{"compound": "Zn7Se5Te2", "space_group": "R3m", "system": "neutral Zn vacancy (site 7 of 7), 42-atom cell", "method": "vdW-DF-C09", "theoretical max. energy gap near EF [eV]": 0.780, "theoretical E_gap (HOMO-LUMO) [eV]": 0.000}
{"compound": "Bi2Ni", "space_group": "Pa-3", "system": "(001) slab, 9.7 Å film", "method": "HISS", "work function [eV]": 4.11}